DFT results

formula; functional; remark; Eth (thermochemical, 0 K) [eV]
gas-phase dissociative ionization e⁻ + MoPhF5 → MoPhF4 + F⁺ + 2 e⁻; ωB97M-V//ωB97X-D3(BJ); not checked against measurements; 20.32